Simulation summary

LaPd2Si2 [I4/mmm, tetragonal]
functional: r²SCAN
resistivity temperature coefficient α at 300 K: 0.36 % per K
volume resistivity at 77 K: 3.0 micro-ohm cm
ρ_wire (8 nm, 300 K, best of three axes): 18 micro-ohm cm
current-weighted carrier mean free path ℓ (300 K): 7.6 nm
Drude relaxation time at 300 K: 10 fs
Wiedemann–Franz electronic thermal conductivity at 300 K: 42 W m⁻¹ K⁻¹

Mo2AlC [R3m, rhombohedral]
functional: r²SCAN
resistivity temperature coefficient α at 300 K: 0.41 % per K
volume resistivity at 77 K: 1.7 micro-ohm cm
ρ_wire (8 nm, 300 K, best of three axes): 21 micro-ohm cm
current-weighted carrier mean free path ℓ (300 K): 7.0 nm
Drude relaxation time at 300 K: 11 fs
Wiedemann–Franz electronic thermal conductivity at 300 K: 45 W m⁻¹ K⁻¹

Ba2PtCu [R3m, rhombohedral]
functional: r²SCAN
resistivity temperature coefficient α at 300 K: 0.34 % per K
volume resistivity at 77 K: 7.7 micro-ohm cm
ρ_wire (8 nm, 300 K, best of three axes): 51 micro-ohm cm
current-weighted carrier mean free path ℓ (300 K): 6.3 nm
Drude relaxation time at 300 K: 13 fs
Wiedemann–Franz electronic thermal conductivity at 300 K: 21 W m⁻¹ K⁻¹

SrLaPt2As2 [P-3m1, trigonal]
functional: r²SCAN
resistivity temperature coefficient α at 300 K: 0.35 % per K
volume resistivity at 77 K: 4.7 micro-ohm cm
ρ_wire (8 nm, 300 K, best of three axes): 30 micro-ohm cm
current-weighted carrier mean free path ℓ (300 K): 13 nm
Drude relaxation time at 300 K: 15 fs
Wiedemann–Franz electronic thermal conductivity at 300 K: 30 W m⁻¹ K⁻¹

Sn2Se3 [P-3m1, trigonal]
functional: r²SCAN
resistivity temperature coefficient α at 300 K: 0.34 % per K
volume resistivity at 77 K: 26 micro-ohm cm
ρ_wire (8 nm, 300 K, best of three axes): 140 micro-ohm cm
current-weighted carrier mean free path ℓ (300 K): 3.8 nm
Drude relaxation time at 300 K: 6.0 fs
Wiedemann–Franz electronic thermal conductivity at 300 K: 6.0 W m⁻¹ K⁻¹

PtSi [Cmcm]
functional: r²SCAN
resistivity temperature coefficient α at 300 K: 0.38 % per K
volume resistivity at 77 K: 4.4 micro-ohm cm
ρ_wire (8 nm, 300 K, best of three axes): 36 micro-ohm cm
current-weighted carrier mean free path ℓ (300 K): 9.3 nm
Drude relaxation time at 300 K: 10 fs
Wiedemann–Franz electronic thermal conductivity at 300 K: 28 W m⁻¹ K⁻¹

NbNi6Al [P4/mmm, tetragonal]
functional: r²SCAN
resistivity temperature coefficient α at 300 K: 0.38 % per K
volume resistivity at 77 K: 2.1 micro-ohm cm
ρ_wire (8 nm, 300 K, best of three axes): 49 micro-ohm cm
current-weighted carrier mean free path ℓ (300 K): 28 nm
Drude relaxation time at 300 K: 58 fs
Wiedemann–Franz electronic thermal conductivity at 300 K: 43 W m⁻¹ K⁻¹

Cu2Cd Laves phase [P63/mmc, hexagonal]
functional: r²SCAN
resistivity temperature coefficient α at 300 K: 0.35 % per K
volume resistivity at 77 K: 1.3 micro-ohm cm
ρ_wire (8 nm, 300 K, best of three axes): 15 micro-ohm cm
current-weighted carrier mean free path ℓ (300 K): 15 nm
Drude relaxation time at 300 K: 14 fs
Wiedemann–Franz electronic thermal conductivity at 300 K: 110 W m⁻¹ K⁻¹

Zr8RhPd3 [P4/mmm]
functional: r²SCAN
resistivity temperature coefficient α at 300 K: 0.35 % per K
volume resistivity at 77 K: 6.2 micro-ohm cm
ρ_wire (8 nm, 300 K, best of three axes): 40 micro-ohm cm
current-weighted carrier mean free path ℓ (300 K): 5.3 nm
Drude relaxation time at 300 K: 9.4 fs
Wiedemann–Franz electronic thermal conductivity at 300 K: 22 W m⁻¹ K⁻¹

La2MgCu2 [P4/mbm]
functional: r²SCAN
resistivity temperature coefficient α at 300 K: 0.34 % per K
volume resistivity at 77 K: 17 micro-ohm cm
ρ_wire (8 nm, 300 K, best of three axes): 90 micro-ohm cm
current-weighted carrier mean free path ℓ (300 K): 2.4 nm
Drude relaxation time at 300 K: 5.4 fs
Wiedemann–Franz electronic thermal conductivity at 300 K: 9.2 W m⁻¹ K⁻¹

ThNi2B2C [I4/mmm, tetragonal]
functional: r²SCAN
resistivity temperature coefficient α at 300 K: 0.40 % per K
volume resistivity at 77 K: 3.7 micro-ohm cm
ρ_wire (8 nm, 300 K, best of three axes): 32 micro-ohm cm
current-weighted carrier mean free path ℓ (300 K): 3.7 nm
Drude relaxation time at 300 K: 6.5 fs
Wiedemann–Franz electronic thermal conductivity at 300 K: 27 W m⁻¹ K⁻¹

PdRhSe4 [P2/m, monoclinic]
functional: r²SCAN
resistivity temperature coefficient α at 300 K: 0.36 % per K
volume resistivity at 77 K: 4.2 micro-ohm cm
ρ_wire (8 nm, 300 K, best of three axes): 47 micro-ohm cm
current-weighted carrier mean free path ℓ (300 K): 11 nm
Drude relaxation time at 300 K: 15 fs
Wiedemann–Franz electronic thermal conductivity at 300 K: 30 W m⁻¹ K⁻¹

Hf6CoBi2 [P-62m]
functional: r²SCAN
resistivity temperature coefficient α at 300 K: 0.34 % per K
volume resistivity at 77 K: 17 micro-ohm cm
ρ_wire (8 nm, 300 K, best of three axes): 41 micro-ohm cm
current-weighted carrier mean free path ℓ (300 K): 2.8 nm
Drude relaxation time at 300 K: 5.6 fs
Wiedemann–Franz electronic thermal conductivity at 300 K: 9.1 W m⁻¹ K⁻¹

rocksalt ThP
functional: r²SCAN
resistivity temperature coefficient α at 300 K: 0.36 % per K
volume resistivity at 77 K: 2.3 micro-ohm cm
ρ_wire (8 nm, 300 K, best of three axes): 24 micro-ohm cm
current-weighted carrier mean free path ℓ (300 K): 8.6 nm
Drude relaxation time at 300 K: 11 fs
Wiedemann–Franz electronic thermal conductivity at 300 K: 52 W m⁻¹ K⁻¹

Ru4RhAl5 [P4/mmm, tetragonal]
functional: r²SCAN
resistivity temperature coefficient α at 300 K: 0.38 % per K
volume resistivity at 77 K: 1.2 micro-ohm cm
ρ_wire (8 nm, 300 K, best of three axes): 13 micro-ohm cm
current-weighted carrier mean free path ℓ (300 K): 9.6 nm
Drude relaxation time at 300 K: 12 fs
Wiedemann–Franz electronic thermal conductivity at 300 K: 81 W m⁻¹ K⁻¹

HoCoC2 [Amm2, orthorhombic]
functional: r²SCAN
resistivity temperature coefficient α at 300 K: 0.45 % per K
volume resistivity at 77 K: 4.8 micro-ohm cm
ρ_wire (8 nm, 300 K, best of three axes): 66 micro-ohm cm
current-weighted carrier mean free path ℓ (300 K): 5.3 nm
Drude relaxation time at 300 K: 19 fs
Wiedemann–Franz electronic thermal conductivity at 300 K: 13 W m⁻¹ K⁻¹